Calculated properties

## S4Sc4Se (C2/m)
PET-MAD-S 1.6 (machine-learned potential) results
heat of formation: -2.15 eV atom⁻¹

## Sc2CuGaO5 (scandium copper gallium oxide) (P3m1)
hybrid DFT (HSE06) results
remark: doubtful: it includes the strain energy of another functional's geometry
heat of formation: -2.42 eV atom⁻¹

## As2Bi6In3Sb (C2/m)
DFT (LDA) results
remark: doubtful: it includes the strain energy of another functional's geometry
heat of formation: 0.08 eV atom⁻¹

## Al2Co2IrMn2Pt (Imma)
DFT-PBEsol results
heat of formation: -0.46 eV atom⁻¹

## LaScNb2Si2 (Ima2)
DFT-PBEsol results
remark: doubtful: it relaxed to a cell whose proportions differ from the given one's by over 8%
heat of formation: -0.58 eV atom⁻¹

## LiTaO3 (R-3c)
DFT (r2SCAN) results
heat of formation: -2.93 eV atom⁻¹
experimental value: LiTaO3 (hexagonal, R3c): formation enthalpy = -1419.2 kJ/mol (298 K)

## LiO2P (P21/m)
TM results
remark: doubtful: it includes the strain energy of another functional's geometry
heat of formation: -1.80 eV atom⁻¹

## Ta-Au compound Ta3Au2 (I4/mmm)
MACE-MPA-0 (machine-learned potential) results
heat of formation: -0.12 eV atom⁻¹

## Ba4RuAu (C2/m)
DFT (r2SCAN) results
heat of formation: -0.10 eV atom⁻¹

## Re2O2BrCl3 (C2)
r²SCAN+rVV10 results
heat of formation: -1.05 eV atom⁻¹

## RuNiPtAl (F-43m)
MACE-MPA-0 (machine-learned potential) results
heat of formation: -0.24 eV atom⁻¹

## Ce-Ni-Al-Ga compound CeNiAlGa3 (Cmcm)
DFT-PBEsol results
heat of formation: -0.55 eV atom⁻¹

## Ca-Ir-Al compound Ca2Ir2Al (Immm)
MACE-MPA-0 (machine-learned potential) results
heat of formation: -0.65 eV atom⁻¹

## AlAs7B6 (R3)
DFT (r2SCAN) results
heat of formation: -0.08 eV atom⁻¹

## Zr-Cd compound ZrCd3 (Pm-3m)
RPA@r²SCAN results
heat of formation: -0.15 eV atom⁻¹

## Ca3Ag3BiP2 (P-6)
PET-MAD-S 1.6 (machine-learned potential) results
heat of formation: -0.76 eV atom⁻¹

## Ta-Ag compound Ta4Ag (I4/m)
BEEF-vdW results
heat of formation: 0.22 eV atom⁻¹

## Zn2GaGe (zinc gallium germanide) (Pmma)
DFT (r2SCAN) results
remark: doubtful: it relaxed to a cell whose proportions differ from the given one's by over 8%
heat of formation: 0.18 eV atom⁻¹

## ZrW2TiC4 (zirconium tungsten titanium carbide) (C2/m)
LAK results
remark: doubtful: it includes the strain energy of another functional's geometry
heat of formation: -0.43 eV atom⁻¹

## CuGeS3 (P21/m)
rev-vdW-DF2 results
heat of formation: -0.31 eV atom⁻¹

## Ti5VAlC3 (titanium vanadium aluminum carbide) (R3m)
DFT (r2SCAN) results
remark: doubtful: it includes the strain energy of another functional's geometry
heat of formation: -0.70 eV atom⁻¹

## Sn7Si (P-4m2)
LAK results
heat of formation: 0.08 eV atom⁻¹

## La-Pd-Pb compound La3Pd4Pb4 (Immm)
PET-OMAD-S (machine-learned potential) results
remark: doubtful: it relaxed to a cell whose proportions differ from the given one's by over 8%
heat of formation: -0.62 eV atom⁻¹

## Ti-Cu compound Ti5Cu7 (P-3m1)
DFT (r2SCAN) results
remark: doubtful: it includes the strain energy of another functional's geometry
heat of formation: -0.04 eV atom⁻¹